- conversion of adsorbed Al(C2H5)2 and adsorbed RuCl4 into adsorbed Al(C2H5)2Cl and adsorbed RuCl3 on Al-terminated RuAl(100): rev-vdW-DF2 (remark: this method puts whole depositions too far uphill; a bond is so stretched that an adsorbate may be little more than its pieces) reaction energy (each species adsorbed separately) -0.77 eV
- bare (001) surface of C54-TiSi2, C atom (bonded to 3 H and C; 2.5 Å above the adsorbate-free surface's top heavy atom) of intact adsorbed acetone, coverage 0.64 per nm²: RPBE ΔSCF on r²SCAN+rVV10 geometries (remark: not checked against measurements; the thin slab distorts; the surface is metastable, as it has a lower form) core-level C 1s binding-energy shift (relative to C bonded to 3 H and C in gaseous acetone, after adding the adsorbate-free surface's work function) -2.15 eV
- clean amorphous InGaZnO4 surface, surface In atom (bonded to 4 O, and to N of the adsorbate; 1.1 Å below the adsorbate-free surface's top heavy atom) beside intact adsorbed Hf(NMe2)4, coverage 0.86 per nm²: HSE06 ΔSCF on r²SCAN+rVV10 geometries (remark: its lab check passed, but had no case like this; one small patch, and a learned potential made the glass; partly dissociated, with a bond stretched by over 18%; its calibration, in a metal, may not carry over) core-level In 3d5/2 binding energy (from the vacuum level of the adsorbate-free surface, calibrated to one measured line) 450.30 eV
- amorphous Al2O3 with 7.2 OH per 100 Å² of surface, reaction OH* + phenol → OPh* + H2O, 1.11 nm² cell: r²SCAN+rVV10 (remark: this method missed its lab check on barriers; includes a surface proton's move; one patch of a glass that a learned potential made; the slab has a lower form) activation barrier (from the adsorbed state) 0.84 eV
- step with initial state cyclo[C(C(CH3)2)CH(O)CHC(CH2)CHCH]* and final state cyclo[C(C(CH2)(CH3))CH(O)CHC(CH2)CHCH]* + H* on Ru (0001): harmonic transition-state theory on r²SCAN+rVV10//rev-vdW-DF2 (remark: the same calculation in rev-vdW-DF2 missed its lab check on barriers) log10 of the forward rate constant in s⁻¹ (200 °C) 13.0, log10 of the forward rate constant in s⁻¹ (300 °C) 13.1, log10 of the forward rate constant in s⁻¹ (400 °C) 13.1, log10 of the backward rate constant in s⁻¹ (300 °C, per site at unit coverages) 4.6
- single-layer In2Se3 (α-In2Se3 prototype), uniform polarization reversal at fixed lattice: PBEsol (remark: not checked against measurements) switching barrier 40.67 meV per 5-atom cell
- free-standing HfO2 slab (parent phase: monoclinic P21/c, orientation: (011), cation layers: 8), in-plane lattice relaxed, with areas as cut, bare: one-shot HSE06 on r²SCAN+rVV10 orbitals and geometries (remark: not checked against measurements; the k-mesh can miss a band edge) electron affinity (from the bulk band edge, mean of both faces) 1.42 eV
- amorphous multicomponent oxide with In, Ga and Zn cations in a mole ratio of 3:1:1, In atom (bonded to 5 O; 2.69 Å from the defect) at an O vacancy holding two H (charge 0; as two H on metals; the missing O was bonded to 3 In and 1 Ga; nearest metals Ga at 1.8 Å, In at 2.3 Å, In at 2.7 Å, In at 2.7 Å and In at 3.4 Å): r2SCAN (remark: such values missed their lab check, which had only other elements; a learned potential made the glass; the sign means little, as η is near 1) quadrupole coupling C_Q of ¹¹⁵In -374 MHz, field-gradient asymmetry η 0.90
- reaction Mo(Cp)* + H* → Mo* + CpH* on Si-terminated Mo3Si(110): RPBE//rev-vdW-DF2 (remark: a lower minimum lies just before the saddle; only an estimate, as no saddle converged) activation barrier from the separately adsorbed reactants 2.74 eV
- c-In2O3, N substituting for O adjacent to Si substituting for In, charge +3, spin 1/2, on the In site with 6 O at a mean 2.19 Å, about C1 symmetry, nucleus: In with 6 O at 2.12 to 2.31 Å, 3.21 Å from the atom with the most spin: r²SCAN on HSE06 geometries quadrupole coupling eQVzz/h of ¹¹⁵In 165 MHz, net spin on the atom (in its Voronoi cell) 0.009 electrons
- NiSi(010) (clean surface, Pnma indexing, b = shortest axis), O atom (bonded to C, and to Si of the surface) of intact adsorbed CF3COOH, coverage 0.89 per nm²: RPBE ΔSCF on r²SCAN+rVV10 geometries (remark: its lab check passed, but had no case like this; the thin slab distorts; the surface is metastable, as it has a lower form; at best metastable, as a reacted form is lower) core-level O 1s binding energy (from the Fermi level, calibrated to one measured line) 531.84 eV
- HCOO(ads) → CO2(ads) + H(ads) on the Co(0001) surface: harmonic transition-state theory on rev-vdW-DF2 (remark: this method missed its lab check on barriers) log10 of the forward rate constant in s⁻¹ (200 °C) 5.3, log10 of the forward rate constant in s⁻¹ (300 °C) 6.6, log10 of the forward rate constant in s⁻¹ (400 °C) 7.6, log10 of the backward rate constant in s⁻¹ (300 °C, per site at unit coverages) 5.9
- a-Ga2O3, Ga atom (with a share of the trapped electrons; neighbours O at 1.92, 1.97, 2.00 and 2.10 Å; nearest metal Ga at 2.43 Å; 5.37 Å from the defect) at interstitial H (charge -1; as a hydroxyl; nearest metals Ga at 2.4 Å, Ga at 2.4 Å, Ga at 2.5 Å, Ga at 2.8 Å and Ga at 3.2 Å): LAK on r²SCAN geometries (remark: such values missed their lab check; a learned potential made the glass; metals trap two of the electrons, and in HSE06 such forms are almost never as stable as charge +1; includes a lasting rearrangement of the glass; the sign means little, as η is near 1) quadrupole coupling C_Q of ⁷¹Ga -22.7 MHz, field-gradient asymmetry η 0.93
- bare NiAl(110) surface, surface Al atom (bonded to 6 Ni and 4 Al, and to O of the adsorbate; 0.1 Å above the adsorbate-free surface's top heavy atom; one of 2 alike) beside intact adsorbed HCOOH, coverage 1.08 per nm²: r²SCAN+rVV10 shortest bond length Al-Ni 2.43 Å, longest bond length Al-Ni 2.68 Å, shortest bond length Al-Al 2.82 Å, longest bond length Al-Al 3.01 Å, bond length Al-O (to the adsorbate) 1.80 Å
- removal of one oxygen atom from an isolated WO3 molecule to leave WO2: ωB97M-V//ωB97X-D3(BJ) (remark: not checked against measurements; spin-contaminated) bond dissociation energy at 0 K 6.01 eV
- dissociation of adsorbed cyclo[CH(SiH3)CHCHCHCH] into adsorbed Cp and SiH3 on Si-terminated RhSi(011) (MnP structure, axes b < a < c): harmonic transition-state theory on rev-vdW-DF2 (remark: this method missed its lab check on barriers; it probably has a faster way to split; only an estimate, as no saddle converged) log10 of the backward rate constant in s⁻¹ (300 °C, per site at unit coverages) 5.7, log10 of the reaction probability per collision from the gas (300 °C) 0.0
- cubic TiN [Fm-3m], (9 -1 1) facet, unreconstructed, vicinal to (100), lowest-energy edge termination in PBEsol at midway chemical potentials, whose least coordinated atom is N with 3 neighbours, with 0.5 more N atoms per period than the crystal and its terraces would have: PBEsol (remark: not checked against measurements) work function 3.6 eV
- T-phase (P4mm) PbTiO3 (001) layer between two grounded Pt (001) contacts, 17 cation planes thick, ending in TiO2, fcc Pt strained to fit the film, abrupt single-domain model, with Hf in place of all the outermost cations at its top interface, at the top electrode: RPBE on r²SCAN+rVV10 geometries (remark: the same calculation in r2SCAN+rVV10 missed its lab check; includes any change in the interface's bonding) change in the electron barrier on polarization switching (pointing away from the electrode minus toward it) -1.01 eV
- interstitial C in the subsurface of Si-terminated TaSi2(10-12), 1.0 C atoms/nm², most stable site up to 2.15 Å deep: BEEF-vdW on rescaled rev-vdW-DF2 geometries (remark: the same calculation in rev-vdW-DF2 missed its lab check on pure metals) absorption energy (C taken from gaseous CH4 minus 2 H2, negative if exothermic) 2.42 eV, energy relative to C on the surface 0.46 eV
- 4H-SiC, Ta substituting for Si, 4H polytype, charge +1, on the Si site with 4 C at 1.88 to 1.89 Å, atom: C with 4 Si at 1.90 to 1.92 Å, 3.1 Å from the defect: HSE06 ΔSCF on r²SCAN geometries (remark: such values missed their lab check) core-level C 1s binding-energy shift (relative to the same site in the perfect crystal) 0.60 eV, core-level C 1s binding-energy shift (relative to the mean over C's sites in the perfect crystal) 0.62 eV
- H-terminated Si(110) except at the reaction site, reaction BCl3(g) → BCl2* + Cl* (dissociative adsorption) at two top atoms that surface each other across a trough (bare Si and bare Si), 1.25 nm² cell: r²SCAN+rVV10 length of the new B-Si bond in the product 2.03 Å, length of the new Cl-Si bond in the product 2.10 Å
- gaseous Zr(NH2)(NMe2)2, name: amidobis(dimethylamido)zirconium: r²SCAN-D4//ωB97X-D3(BJ) (remark: not checked against measurements) vertical ionization energy 5.39 eV, adiabatic ionization energy 5.37 eV, adiabatic electron affinity 0.00 eV, anion vertical detachment energy 0.14 eV
- organosilicate glass (SiCOH) with CH2 as a quarter of its bridges (modelled as Si32C16O48H32), reaction Si-C + HF → Si-F + H-C of one molecule with one Si-C bond, at one 1.86 Å bond picked for a low transition state, with the attacked Si bonded to 2 O and 2 C, and the leaving C to 2 H and 2 Si at angles of 105°, 106° and 126° to the bond: r²SCAN+rVV10 (remark: barely checked against measurements; the glass is a bond-switching model; probably about 0.2 eV too low, to judge by coupled cluster on molecules) transition-state energy (relative to the free gas and the empty glass) 1.13 eV, activation barrier (from the molecule's lowest state beside the bond) 1.59 eV
- α-quartz SiO2(0001) with a geminal silanol density of 9.7 nm⁻², N atom (in a molecule with no bond to the surface; bonded to 2 H and 2 C; donating 2 H bonds to O) of intact adsorbed HNMe2, coverage 0.70 per nm²: r²SCAN on r²SCAN+rVV10 geometries Bader charge of N (ground state) -1.22 e, Bader charge of N (with the core hole, counting its charge) -1.21 e, adsorbate's gain of Bader electrons with the core hole (which overstates the charge transfer) 0.15